Calculated properties

MoW₂Ta (space group Pmma), (111) surface by DFT (r2SCAN) => specific surface energy 3.50 J/m2
dialuminum trisulfide (space group Cc), (010) surface by DFT (r2SCAN) => specific surface energy 0.54 J/m2